{"formula": "BaSi6ON8", "sg": "Imm2", "xc": "r²SCAN", "electronic permittivity by r2SCAN": 3.97}
{"formula": "Rh4SrGe6", "sg": "I-42m", "xc": "r²SCAN", "density [g/cm³]": 7.89, "energy above competing phases [meV/atom]": 35, "cohesive energy [eV/atom]": 4.81, "states at Fermi level [per eV per atom]": 0.20}
{"formula": "TiGaGe", "sg": "Cmcm", "case": "neutral Ti vacancy", "xc": "r²SCAN", "change of the net moment by a vacancy [μB]": 0.00}
{"formula": "Ti5Al2CN2", "sg": "R-3m", "xc": "r²SCAN", "energy of formation [eV per atom]": -1.22}